Simulation summary

ωB97M-V//ωB97X-D3(BJ) run on gaseous Ni(allyl)⁺, singlet, cation of: (allyl)nickel finished: electronic energy of the triplet state with respect to the singlet state = 0.46 eV
RPA@PBEsol//r2SCAN+rVV10 run on partially I-substituted Ge(111):H (one H per top Ge atom, 7.2 H nm⁻² exchanged for I), reaction H(surface) + HI(g) → I(surface) + H2(g), 1.25 nm² cell (remark: r2SCAN+rVV10 missed its lab check on metals) finished: average reaction energy from zero to this coverage = -0.88 eV
RPBE ΔSCF on r2SCAN+rVV10 geometries run on uncovered (111) face of iridium, surface Ir atom (bonded to 9 Ir, and to Si of the adsorbate; 0.1 Å above the adsorbate-free surface's top heavy atom; one of 2 alike) beside reacted SiH2 (split into SiH (on Ir) and H (on Ir)), coverage 0.98 per nm² (remark: its lab check passed, but had no case like this; other products may be lower) finished: E_B(Ir 4f7/2) (E_F = 0, calibrated to one experimental line) = 60.41 eV, XPS chemical shift of Ir 4f7/2 from the substrate component = -0.40 eV
r2SCAN+rVV10 run on bare Mo(110), C atom (bonded to H and 2 C, and to Mo of the surface; C-C 1.44 to 1.47 Å, C-surface Mo 2.46 Å) of intact adsorbed thiophene, coverage 0.89 per nm² (remark: at best metastable, as a reacted form is lower) finished: C–H bond length = 1.09 angstrom, z coordinate relative to the highest non-hydrogen atom of the slab without adsorbate = 2.1 angstrom
r2SCAN run on amorphous InGaZnO4 of low density (4.75 g/cm³), O atom (bonded to 3 In and 1 Ga; 2.45 Å from the defect) at interstitial H (charge -1; as a hydroxyl; nearest metals Zn at 2.4 Å, In at 2.5 Å, Zn at 2.5 Å, Zn at 2.9 Å and Ga at 3.1 Å) (remark: not checked against measurements; a learned potential made the glass; metals trap two of the electrons, and in HSE06 such forms are almost never as stable as charge +1; without the cell's charged background, about 0.2 eV higher per unit of positive charge; with the core hole its sign may differ) finished: initial-state O 1s core-level shift (CLS) from the mean O binding energy in the defect-free film = -0.28 eV, O 1s BE shift (initial state only, same atom, defective minus pristine) = -0.03 eV
r2SCAN run on O vacancy in the vicinity of the a-In3GaZn2O8/a-Al2O3 interface, 0.6 Å into the amorphous In3GaZn2O8 from interface 2, at a site bonded to 1 Al + 1 Ga + 1 In (remark: one site in one model; one charge is only metastable; the glass itself may hold the carrier; not converged with the cell's size; a lower structure may be missing; the same calculation in HSE06 missed its lab check) finished: +2/+1 trap level above the valence band edge of amorphous In3GaZn2O8 = 1.79 eV, +2/0 trap level above the valence band edge of amorphous In3GaZn2O8 = 1.60 eV
PBE0-D3(BJ)//ωB97X-D3(BJ) run on gas-phase dissociative electron attachment e⁻ + i-C3F7CN → (CF3)2CCN + F⁻, parent molecule: heptafluoroisobutyronitrile (remark: not checked against measurements) finished: thermodynamic energy threshold E_thr at 0 K = 0.70 eV
r2SCAN-D4//PBE0-D3(BJ) run on gas-phase reaction Zr(GeH3)Cl3 → ZrCl3 + GeH3 (remark: not checked against measurements) finished: bond dissociation enthalpy (BDE) at 298 K = 219.8 kJ/mol
transition-state theory on HSE06-D3(BJ)//r2SCAN+rVV10 run on beta-Si3N4 (0001) with 6.0 OH and 6.0 NH groups per nm², reaction Ru(tmm)(CO)3 → Ru(tmm)(CO)2* + CO (Ru(tmm)(CO)3 = tricarbonyl(trimethylenemethane)ruthenium) at a full inhibitor layer of (dimethylamino)trimethylsilane (bound by SiMe3(NMe2) + H* → SiC3H9* + C2H7N; 2.0 per nm²), 1.50 nm² cell, gas at 10 Pa (remark: not checked against measurements; a higher saddle may lie on the way; an unconfirmed saddle; the slab has a lower form; with estimated vibrations) finished: log10(r_net / s⁻¹) per site at 150 °C, competing reactions neglected = -30.9, log10(r_net / s⁻¹) per site at 250 °C, competing reactions neglected = -25.0, log10(r_net / s⁻¹) per site at 350 °C, competing reactions neglected = -21.0
HSE06 on r2SCAN geometries run on amorphous In-Ga-Zn oxide (In:Ga:Zn = 1:4:1), Ga atom (bonded to 4 O at 1.82 to 1.95 Å), defect-free, quenched sample 1 (remark: such values missed their lab check; a learned potential made the glass) finished: quadrupole interaction constant C_Q of the ⁷¹Ga nucleus = 14.9 MHz
r2SCAN+rVV10 run on AlN(0001) with 75% NH2 and 25% NH3 on the top-layer Al sites, C atom (in C5HF6O2, which has no bond to the surface; bonded to H and 2 C) of reacted hexafluoroacetylacetone (enol) (split into C5HF6O2 (with no bond to the surface) and H (on N)), coverage 1.00 per nm² (remark: the slab has an unscreened polarization field; other products may be lower) finished: C–H bond length = 1.08 angstrom, shortest C–C bond length = 1.39 angstrom, max. C-C bond distance = 1.41 angstrom, z coordinate relative to the highest non-hydrogen atom of the slab without adsorbate = 3.3 angstrom
r2SCAN+rVV10 run on hydrogenated a-SiC containing 42 atom % H (Si40C44H60 supercell), reaction Si-H + H2 → Si-H + H2 of one molecule with one Si-H bond, at one 1.48 Å bond picked as typical, with the attacked Si bonded to H at 1.48, C at 1.84, C at 1.88 and C at 1.95 Å, and the leaving H to 1 Si (remark: this method missed its lab check on reaction energies; the glass is a bond-switching model; an exchange, so it measures only a rearrangement of the glass) finished: energy of reaction (referenced to the free gas and pristine glass, with the byproduct desorbed to the gas phase, negative when favorable) = 0.00 eV